First-principles data

| Crystal | System | Method | Remark | Result |
|---|---|---|---|---|
| the gas-phase reaction BH2OC(CH3)(CHC(CH3)(O)) → CH3C(O)CHCCH2 + BH2OH | - | optB88-vdW//PBE0-D3(BJ) | not checked against measurements | reaction enthalpy at 298 K 199.7 kJ/mol |
| gas-phase protolysis Pt(MeCp)(CH3)3 + CH3CH(CH3)OH → Pt(CH3CH(CH3)O)(MeCp)(CH3)2 + CH4 | - | PW6B95-D3(BJ)//ωB97X-D3(BJ) | the same calculation in ωB97M-V missed its lab check on transition metals' reaction enthalpies | enthalpy of reaction at 298 K 16.8 kJ/mol |
| the gas-phase reaction cyclo[CH(SiI3)CHCHCHCH] → cyclo[CHCHCHCHCHI] + SiI2 | - | r2SCAN+rVV10//PBE0-D3(BJ) | not checked against measurements | reaction enthalpy at 298 K 285.4 kJ/mol |
| gas-phase reaction CH3C(O)CHCO → CH3C(CH)O + CO | - | r2SCAN+rVV10//PBE0-D3(BJ) | not checked against measurements; a ground state's spin is unsure | reaction enthalpy at 298 K 334.0 kJ/mol |
| gas-phase reaction VEt4 + NH3 → VEt3(NH2) + C2H6 | - | r2SCAN-D4//PBE0-D3(BJ) | not checked against measurements | reaction enthalpy at 298 K -112.8 kJ/mol |
| gas-phase ligand-exchange reaction SiF4 + BH3 → SiHF3 + BH2F | - | ωB97M-V//ωB97X-D3(BJ) | not checked against measurements | enthalpy of reaction at 298 K -6.5 kJ/mol; reaction free energy ΔG at 100 °C and 1 bar -17.1 kJ/mol; reaction free energy ΔG at 200 °C and 1 bar -19.7 kJ/mol; reaction free energy ΔG at 300 °C and 1 bar -22.2 kJ/mol; reaction free energy ΔG at 400 °C and 1 bar -24.6 kJ/mol |
| gas-phase reaction GaMe2(NHEt) → GaMe2(NH2) + C2H4 | - | r2SCAN-D4//PBE0-D3(BJ) | not checked against measurements | reaction enthalpy at 298 K 70.8 kJ/mol |
| the gas-phase ligand exchange PtF6 + Al(CH3)3 → Pt(CH3)F5 + Al(CH3)2F | - | PBE0-D3(BJ)//ωB97X-D3(BJ) | not checked against measurements; a species has a lower, rearranged form; strong spin-orbit coupling is left out; a species is a high-lying triplet, not what would really form | enthalpy of reaction at 298 K -293.2 kJ/mol |
| the gas-phase reaction CH3CHO → CH3 + HCO | - | ωB97M(2)//PBE0-D3(BJ) | - | reaction enthalpy at 298 K 356.5 kJ/mol |
| gas-phase reaction Si(tBu)F3 → SiHF3 + Me2C=CH2 | - | ωB97M(2)//PBE0-D3(BJ) | not checked against measurements | reaction enthalpy at 298 K 118.4 kJ/mol |
| gas-phase reaction Hf(CH3O)3Cp + SiF(OH)(OSiH3)2 → Hf(OSiF(OSiH3)2)(CH3O)3 + CpH | second reactant: a molecular model of a silanol beside a fluoride; surface modeled: silica | PBE0-D3(BJ)//ωB97X-D3(BJ) | not checked against measurements | enthalpy of reaction at 298 K -18.1 kJ/mol |
| gas-phase reaction SiH3(OtBu) → SiH2 + tBuOH | - | ωB97M-V//PBE0-D3(BJ) | not checked against measurements | reaction enthalpy at 298 K 306.3 kJ/mol; ΔG_rxn at 298 K and 1 bar 260 kJ/mol; ΔG_rxn at 500 K and 1 bar 228 kJ/mol; ΔG_rxn at 700 K and 1 bar 196 kJ/mol |